First-principles data

Crystal  Symmetry  Case  Method  Remark  Result
gas-phase dissociative electron attachment e⁻ + Cu(nacnac)(CO) → Cu(CO)⁻ (as loosely held pieces) + nacnac  -  nacnac: N,N'-dimethyl-2,4-pentanediiminato  B2GP-PLYP-D3(BJ)//ωB97X-D3(BJ)  not checked against measurements; a ground state's spin is unsure; spin-contaminated  thermochemical threshold energy at 0 K 4.28 eV
exchange reaction B(OH)2(OB(OH)2) + H3PO4 → P(O)(OH)2(OB(OH)2) + B(OH)3 in aqueous medium  -  1 mol dm⁻³ in pure water, undissociated forms, no explicit solvent  DLPNO-CCSD(T)/CBS//B3LYP-D4 plus ωB97M-V/SMD solvation  checked against only a few measurements  Gibbs energy of reaction at 25 °C -1.3 kJ/mol
NH3* dissociation to NH2* and H* on the Mo(110) surface at a Cp precoverage of 2.3 nm⁻²  -  in-plane cell area 1.75 nm²  rev-vdW-DF2  this method missed its lab check on clean surfaces' barriers; any barrier to entering the layer is left out  energy of the transition state relative to the gas-phase reactant -0.19 eV
perovskite cell of 8 BaTiO3 units with 7 of its barium atoms replaced by calcium  -  one quasi-random cell, stress-free, space group Pm  r²SCAN+rVV10  not checked against measurements  share of O in the valence band edge 0.98; share of Ti in the conduction band edge 0.91; share of O in the conduction band edge 0.06
isolated neutral As–Cs atom pair  -  lowest-energy electronic solution found  scalar-relativistic r²SCAN  -  highest occupied orbital energy (1.3 Å apart) -4.24 eV; highest occupied orbital energy (1.4 Å apart) -4.26 eV; highest occupied orbital energy (1.5 Å apart) -4.26 eV; highest occupied orbital energy (1.6 Å apart) -4.23 eV; highest occupied orbital energy (1.8 Å apart) -4.13 eV; highest occupied orbital energy (2 Å apart) -3.98 eV
orthorhombic Ca-Cu-Ga compound Ca2Cu2Ga  No. 71  r²SCAN geometry, a < b < c setting  r²SCAN + spin-orbit coupling  -  product ρλ of resistivity and mean free path (constant mean free path, along a) 10.6 ×10⁻¹⁶ Ω m²; product ρλ of resistivity and mean free path (constant mean free path, along b) 16.4 ×10⁻¹⁶ Ω m²; product ρλ of resistivity and mean free path (constant mean free path, along c) 37.5 ×10⁻¹⁶ Ω m²; product ρλ of resistivity and mean free path (constant mean free path, from the conductivity's mean over directions) 16.5 ×10⁻¹⁶ Ω m²
L21 Ni2ZnGe  -  -  RPBE  not checked against measurements  product ρλ of resistivity and mean free path (constant mean free path) 7.46 ×10⁻¹⁶ Ω m²
monoclinic HfO2  P21/c  B on Hf's site, charge +1, spin 1, about C1 symmetry, nucleus: B with 3 O at 1.36 to 1.40 Å and 1 Hf at 2.55 Å, part of the defect, 3.08 Å from the atom with the most spin  PBEsol on HSE06 geometries  a lower, rearranged state exists  isotropic ¹¹B hyperfine coupling a -0.25 MHz; axial ¹¹B hyperfine coupling b (A∥ = a + 2b) -0.22 MHz; quadrupole coupling eQVzz/h of ¹¹B 3.13 MHz; net spin on the atom (in its Voronoi cell) -0.001 electrons